DFT results

Within GGA-PBEsol, ZrSe2 [No. 62] is found to have a minimum optical phonon frequency ω_min at the Γ point (imaginary modes negative) of 52.58 cm^-1.
Within GGA-PBEsol, ordered BaS0.75Se0.25 [No. 221] is found to have a minimum optical phonon frequency ω_min at the Γ point (imaginary modes negative) of 56.92 cm^-1, an average ε∞ of 5.117, a mean κ_lat (T = 300 K) of 5.021 W/(m·K), a lattice thermal conductivity (κxx + κyy + κzz)/3 at room temperature with one isotope per element of 5.045 W/(m·K), a n_avg (long-wavelength limit, mean over directions) of 2.262 and an optical anisotropy Δn (ne − no) of 0.000.
Within PET-OMat-S (machine-learned potential), Nb3W [No. 223] is found to have a minimum optical phonon frequency ω_min at the Γ point (imaginary modes negative) of 105.7 cm^-1.
Within PET-OMat-S (machine-learned potential), MgTiIrIn [F-43m] is found to have a minimum optical phonon frequency ω_min at the Γ point (imaginary modes negative) of 133.2 cm^-1.